* cadmium(II) oxide (CdO) (I4/m): GGA-PBEsol lowest optical phonon at the zone centre (negative if imaginary) 34.78 cm⁻¹, mean lattice thermal conductivity at 300 K 3.692 W/(m K), lattice thermal conductivity across the c axis at 300 K 3.433 W/(m K), lattice thermal conductivity along the c axis at 300 K 4.212 W/(m K), mean lattice thermal conductivity at 300 K with a single isotope of each element 3.740 W/(m K)